CaYAgTe2Se [Cmcm] by r2SCAN+rVV10 => band centre from the valence band top (filled shells, Te 5p) -2.31 eV, electrons per atom (filled shells, Se 4p) 5.0, band centre from the valence band top (filled shells, Se 4p) -3.08 eV
FrK2Ho(PO4)2 [P-3m1] by r²SCAN => electron density of states mass 0.43 m_e, effective density of conduction states at 300 K 7.2e+18 per cm³, distance to the next conduction band 0.44 eV, hole mass 5.5 m_e, hole density of states mass 11 m_e, effective density of valence states at 300 K 8.6e+20 per cm³